DFT results

Si: silicon with 1 B and 3 O added, and 1 Si removed, in charge state −1, structure 7cc999
functional: PBEsol
energy difference ΔE with respect to the starting configuration: -1.13 eV